First-principles data

crystal  space group  case  theory  result
Mg2Zr4CN  P-3m1, trigonal  -  r2SCAN  lattice constant a 3.319 Å; c-axis lattice parameter 15.64 Å
FrTl3I4  Cmmm  -  r2SCAN  lattice constant a 10.35 Å; unit-cell edge length b 14.56 Å; c-axis lattice parameter 5.126 Å
Hf4ZnSnN2  P-6m2, hexagonal  O dopant on a N site, sublattice concentration 1/8  r2SCAN  lattice constant a 3.234 Å; c-axis lattice parameter 14.09 Å; ⟨d⟩ from the doped site to its 6 NNs 2.278 Å; change in cell volume per atom -0.013 %
NbIr5  P2/m, monoclinic  -  r2SCAN  lattice constant a 3.885 Å; unit-cell edge length b 3.891 Å; c-axis lattice parameter 6.133 Å; ρ 19.90 g/cm³; average nearest-neighbor distance 2.713 Å; average distance between Nb and its 12 nearest neighbours 2.741 Å
FeZrBr6  C2/m, monoclinic  Te dopant on a Br site (site 2 of 2), sublattice concentration 1/24  rVV10  lattice constant a 6.605 Å; unit-cell edge length b 11.49 Å; c-axis lattice parameter 6.235 Å; ⟨d⟩ from the doped site to its 2 NNs 2.704 Å; change in cell volume per atom 0.480 %
CoS2O6F2  P-3, trigonal  -  r²SCAN+rVV10  lattice constant a 4.943 Å; ρ 3.030 g/cm³; average nearest-neighbor distance 1.524 Å
TiRu2Ni2Al3  Amm2, orthorhombic  -  r2SCAN  lattice constant a 3.028 Å; unit-cell edge length b 11.85 Å; c-axis lattice parameter 5.757 Å
Na2AgTlF6  R3, rhombohedral  Pb dopant on a Tl site, sublattice concentration 1/4  r2SCAN  lattice constant a 5.847 Å; c-axis lattice parameter 15.14 Å; ⟨d⟩ from the doped site to its 6 NNs 2.400 Å; change in cell volume per atom 0.015 %
L21 TiCu2Al  -  Mg dopant on an Al site, sublattice concentration 1/8  r2SCAN  lattice constant a 5.997 Å; ⟨d⟩ from the doped site to its 8 NNs 2.637 Å; change in cell volume per atom 0.818 %
Ba2Nb5O9  P4/mmm, tetragonal  N dopant on an O site (site 4 of 4), sublattice concentration 1/18  r2SCAN  lattice constant a 4.177 Å; c-axis lattice parameter 12.28 Å; ⟨d⟩ from the doped site to its 3 NNs 2.051 Å; change in cell volume per atom 0.138 %
D03 Fe3Al  -  Ag dopant on a Fe site (next to 8 Fe), sublattice concentration 1/24  r2SCAN  lattice constant a 5.821 Å; ⟨d⟩ from the doped site to its 8 NNs 2.568 Å; change in cell volume per atom 1.839 %
HfNiGa  P-62m  Zn substituting for Ga, 1 in 9  r2SCAN  lattice constant a 6.848 Å; c-axis lattice parameter 3.355 Å; ⟨d⟩ from the doped site to its 4 NNs 2.535 Å; change in cell volume per atom -0.113 %
InSeO3F  P21/m  -  HSE06  lattice constant a 4.250 Å; unit-cell edge length b 6.766 Å; c-axis lattice parameter 6.326 Å
MgLaCuZn  F-43m  -  r2SCAN  lattice constant a 6.961 Å
K2PbZrTe4  P2/m, monoclinic  Ti dopant on a Zr site, sublattice concentration 1/4  r2SCAN  lattice constant a 7.910 Å; unit-cell edge length b 4.402 Å; c-axis lattice parameter 8.443 Å; ⟨d⟩ from the doped site to its 6 NNs 2.870 Å; change in cell volume per atom -0.873 %
Li2NiO3  C2/m, monoclinic  Co dopant on a Ni site, sublattice concentration 1/12  HSE06  lattice constant a 4.822 Å; unit-cell edge length b 8.342 Å; c-axis lattice parameter 4.948 Å; ⟨d⟩ from the doped site to its 6 NNs 1.863 Å; change in cell volume per atom 0.110 %
RuO2  C2/m, monoclinic  N dopant on an O site (site 1 of 3), sublattice concentration 1/24  r2SCAN  lattice constant a 14.01 Å; unit-cell edge length b 3.058 Å; c-axis lattice parameter 4.674 Å; ⟨d⟩ from the doped site to its 3 NNs 1.890 Å; change in cell volume per atom 0.041 %
LaAuS2  Pc, monoclinic  As dopant on a S site (next to 2 Au), sublattice concentration 1/16  HSE06  lattice constant a 4.483 Å; unit-cell edge length b 9.356 Å; c-axis lattice parameter 7.115 Å; ⟨d⟩ from the doped site to its 2 NNs 2.379 Å; change in cell volume per atom 0.825 %
Sr6IrPt  P-31c, trigonal  -  r2SCAN  lattice constant a 7.377 Å; c-axis lattice parameter 14.20 Å
L21 MnRu2Sb  -  Fe dopant on a Mn site, sublattice concentration 1/8  r2SCAN  lattice constant a 6.203 Å; ⟨d⟩ from the doped site to its 8 NNs 2.658 Å; change in cell volume per atom -0.110 %
TaFeB  P31m, trigonal  P dopant on a B site (6-fold site), sublattice concentration 1/9  PBEsol  lattice constant a 5.928 Å; c-axis lattice parameter 3.218 Å; ⟨d⟩ from the doped site to its 6 NNs 2.258 Å; change in cell volume per atom 1.976 %
MoS2Cl3  P21/c, monoclinic  -  r²SCAN+D3(BJ)  lattice constant a 6.174 Å; unit-cell edge length b 7.226 Å; c-axis lattice parameter 13.31 Å
vacancy-ordered double perovskite Cs2TeBr6  -  Cl dopant on a Br site, sublattice concentration 1/24  HSE06  lattice constant a 11.17 Å; ⟨d_NN⟩ at the dopant site 2.534 Å; change in cell volume per atom -0.402 %
Zn4Ge4SiAs7  C2, monoclinic  far configuration  r2SCAN  lattice constant a 11.26 Å; unit-cell edge length b 11.35 Å; c-axis lattice parameter 12.49 Å; d_min(Si–Si) 6.856 Å